DFT results

Task: estimate the r²SCAN result for a pair made of a substitutional sulfur impurity at the oxygen site and an interstitial hydrogen atom in α-quartz silicon(IV) oxide (P3_221, no. 154) (charge -1) (remark: such values missed their lab check; the frozen core may make Si's shifts 10 to 20% too large).
Answer: initial-state Si 2p binding-energy shift from the perfect crystal (one atom 0.5 Å from the defect's centre) -1.80 eV, initial-state Si 2p binding-energy shift from the perfect crystal (one atom 3.0 Å from the defect's centre) -1.05 eV, initial-state Si 2p binding-energy shift from the perfect crystal (mean over 2 atoms 3.1 Å from the defect's centre) -1.02 eV, initial-state Si 2p binding-energy shift from the perfect crystal (one atom 3.5 Å from the defect's centre) -1.38 eV, initial-state Si 2p binding-energy shift from the perfect crystal (one atom 4.1 Å from the defect's centre) -0.68 eV and initial-state Si 2p binding-energy shift from the perfect crystal (one atom 4.5 Å from the defect's centre) -0.60 eV

Task: estimate the r²SCAN result for a pair made of an antimony substitutional and an interstitial carbon atom in diamond cubic elemental silicon (Fd-3m, no. 227) (charge -1) (remark: such values missed their lab check; one k-point can split like atoms by about 0.3 eV; the frozen core may make Si's shifts 10 to 20% too large).
Answer: initial-state Si 2p binding-energy shift from the perfect crystal (one atom 1.4 Å from the defect's centre) -0.15 eV, initial-state Si 2p binding-energy shift from the perfect crystal (one atom 1.6 Å from the defect's centre) -0.79 eV, initial-state Si 2p binding-energy shift from the perfect crystal (mean over 2 atoms 3.1 Å from the defect's centre) -0.40 eV, initial-state Si 2p binding-energy shift from the perfect crystal (one atom 3.3 Å from the defect's centre) -0.56 eV, initial-state Si 2p binding-energy shift from the perfect crystal (one atom 3.4 Å from the defect's centre) -0.56 eV and initial-state Si 2p binding-energy shift from the perfect crystal (one atom 3.6 Å from the defect's centre, the lower in value of 2 sorts there) -0.39 eV

Task: estimate the r²SCAN result for a vacancy of C next to a vacancy of Si in 4H-SiC (P63mc) (4H polytype, charge -2, on the Si site with 4 C at 1.88 to 1.89 Å and the C site with 4 Si at 1.88 to 1.90 Å) (remark: such values missed their lab check; the frozen core may make Si's shifts 10 to 20% too large).
Answer: initial-state Si 2p binding-energy shift from the perfect crystal (mean over 2 atoms 2.4 Å from the defect's centre, the lower in value of 2 sorts there) -0.01 eV, initial-state Si 2p binding-energy shift from the perfect crystal (one atom 2.4 Å from the defect's centre, the higher in value of 2 sorts there) 0.04 eV, initial-state Si 2p binding-energy shift from the perfect crystal (mean over 3 atoms 3.2 Å from the defect's centre, the lower in value of 2 sorts there) -1.21 eV, initial-state Si 2p binding-energy shift from the perfect crystal (mean over 3 atoms 3.2 Å from the defect's centre, the higher in value of 2 sorts there) -1.14 eV and initial-state Si 2p binding-energy shift from the perfect crystal (mean over 3 atoms 3.8 Å from the defect's centre) -1.18 eV

Task: estimate the r²SCAN result for a silicon antisite on the nitrogen site in beta-trisilicon tetranitride (charge -1, on the N site with 3 Si at 1.73 to 1.74 Å) (remark: such values missed their lab check; the frozen core may make Si's shifts 10 to 20% too large).
Answer: initial-state Si 2p binding-energy shift from the perfect crystal (one atom 0.5 Å from the defect's centre) -4.56 eV, initial-state Si 2p binding-energy shift from the perfect crystal (mean over 2 atoms 1.9 Å from the defect's centre) -1.47 eV, initial-state Si 2p binding-energy shift from the perfect crystal (one atom 2.0 Å from the defect's centre) -1.32 eV, initial-state Si 2p binding-energy shift from the perfect crystal (one atom 3.0 Å from the defect's centre) -0.35 eV and initial-state Si 2p binding-energy shift from the perfect crystal (one atom 3.6 Å from the defect's centre) -0.28 eV